Computed values

| crystal | case | theory | remark | ²⁵Mg quadrupolar coupling constant C_Q [MHz] | site spin magnetisation (Voronoi-cell integration) [electrons] |
|---|---|---|---|---|---|
| rock-salt MgO | scandium incorporated on the magnesium sublattice next to fluorine incorporated on the oxygen sublattice (Sc_Mg–F_O), charge 0, spin 1, about Cs symmetry, nucleus: Mg with 5 O at 2.03 to 2.14 Å, 2.93 Å from the atom with the most spin, mean of 2 alike | r²SCAN on HSE06 geometries | the ground state is unsure | -3.35 | 0.177 |